Computed values

DFT-PBEsol run on a 6-atom Ti cluster on TiN(111), with a full layer of O in the places of the next N, lowest form found, unreacted with the surface (remark: the same calculation in r2SCAN+rVV10 missed its lab check; rests on an intact structure that is metastable against reacting with the surface; its magnetic state differs between methods; an idealized termination) finished: detachment energy of one atom to an isolated adatom = -0.89 eV, binding energy relative to separate adsorbed clusters of 4 and 2 atoms (positive if bound) = -1.06 eV
DFT-PBEsol run on clean ZrN(100) surface with an adsorbed Ag_3 cluster, lowest form found, unreacted with the surface (remark: the same calculation in r2SCAN+rVV10 missed its lab check; the program warned about an electronic state) finished: detachment energy of one atom to an isolated adatom = 0.44 eV
DFT-PBEsol run on clean RuO2(110) surface with an adsorbed Ru_4 cluster, lowest form found, unreacted with the surface (remark: the same calculation in r2SCAN+rVV10 missed its lab check; rests on an intact structure that is metastable against reacting with the surface; the slab's magnetism may be an artefact) finished: detachment energy of one atom to an isolated adatom = 1.88 eV, binding energy relative to separate adsorbed clusters of 2 and 2 atoms (positive if bound) = 2.02 eV
r²SCAN+rVV10 run on a 3-atom W cluster on bare Si(100), with buckled dimers (p(2×2)), lowest form found, unreacted with the surface (remark: this method missed its lab check; may include a change of the surface itself; an atom lies within the surface; rests on an intact structure that is metastable against reacting with the surface) finished: detachment energy of one atom to an isolated adatom = 0.65 eV
rev-vdW-DF2 run on 6-atom Cu cluster on α-cristobalite SiO2(101) at 4.9 F nm⁻², lowest form found, unreacted with the surface (remark: the same calculation in r2SCAN+rVV10 missed its lab check; the program warned about an electronic state) finished: detachment energy of one atom to an isolated adatom = 2.73 eV
RPBE run on Ag(111)-supported W4 cluster, lowest form found, unreacted with the surface (remark: the same calculation in r2SCAN+rVV10 missed its lab check; rests on an intact structure that is metastable against reacting with the surface) finished: detachment energy of one atom to an isolated adatom = 3.47 eV
RPBE run on Ir(111)-supported Rh5 cluster, lowest form found, unreacted with the surface (remark: the same calculation in r2SCAN+rVV10 missed its lab check; a larger cell may hold a lower, longer shape; its magnetic state differs between methods) finished: detachment energy of one atom to an isolated adatom = 0.75 eV
rev-vdW-DF2 run on Al_4 cluster on hydroxylated α-Al2O3(0001) with 15.3 bridging OH groups per nm², lowest form found, unreacted with the surface (remark: the same calculation in r2SCAN+rVV10 missed its lab check; may include a change of the surface itself; rests on an intact structure that is metastable against reacting with the surface; a cluster changed between flat and heaped in this method; the flat form isn't level) finished: detachment energy of one atom to an isolated adatom = 1.14 eV
DFT-PBEsol run on 4-atom Cu cluster on bare Si0.5Ge0.5(100), with buckled dimers (p(2×2)), lowest form found, unreacted with the surface (remark: the same calculation in r2SCAN+rVV10 missed its lab check; may include a change of the surface itself; an atom lies within the surface) finished: detachment energy of one atom to an isolated adatom = 0.77 eV
r²SCAN+rVV10 run on a 6-atom Ta cluster on monolayer 1T-HfS2, lowest form found, unreacted with the surface (remark: this method missed its lab check; rests on an intact structure that is metastable against reacting with the surface; the program warned about an electronic state) finished: detachment energy of one atom to an isolated adatom = 1.60 eV
r²SCAN+rVV10 run on clean TiC(100) surface with an adsorbed Ru_4 cluster, lowest form found, unreacted with the surface (remark: this method missed its lab check; a much lower form may have been missed; rests on an intact structure that is metastable against reacting with the surface) finished: detachment energy of one atom to an isolated adatom = 2.42 eV
rev-vdW-DF2 run on clean MgO(100) surface with an adsorbed Ta_6 cluster, lowest form found, unreacted with the surface (remark: the same calculation in r2SCAN+rVV10 missed its lab check; the program warned about an electronic state) finished: detachment energy of one atom to an isolated adatom = 4.39 eV